DFT results

crystal  system  theory  remark  electron affinity (EA) [eV]
SnSSe  2D form, +3% in-plane biaxial strain  HSE  doubtful  5.29